[rVV10] Mo3CrS4Se4 (P3m1), +1.6% [11-20] uniaxial strain: calculated band gap = 0.00 eV
[PET-OMat-S (machine-learned potential)] Cs2InYBrCl5 (I4mm) (remark: without LO-TO splitting): highest zone-center phonon = 260 cm-1